First-principles data

Crystal  Case  Functional  Result
aluminum nitride AlN  sulfur–titanium complex (S_N–Ti_Al), charge 0, spin 1, about C3v symmetry, nucleus: Al with 4 N at 1.84 to 1.91 Å, 3.19 Å from the atom with the most spin, mean of 6 alike  r²SCAN on HSE06 geometries  ²⁷Al C_Q -3.87 MHz; Voronoi atomic spin population ρ 0.011 electrons
corundum (Al2O3)  gallium–nitrogen complex (Ga_Al–N_O), charge +2, spin 1/2, about C1 symmetry, nucleus: Al with 5 O at 1.84 to 1.98 Å and 1 N at 1.96 Å, 1.96 Å from the atom with the most spin  HSE06 hybrid DFT  ²⁷Al C_Q 4.38 MHz; η_EFG 0.64; Voronoi atomic spin population ρ -0.004 electrons; local s-channel spin population (PAW-sphere projection) -0.002 electrons; PAW-sphere p spin population of the atom -0.004 electrons